Simulation summary

DFT (PBEsol) predicts that Hf2TiSiO8 (I-4m2, #119) (-2.4% strain applied along the [110] axis) (remark: doubtful) has a shortest distance from Hf to its first shell of neighbours of 2.054 Å.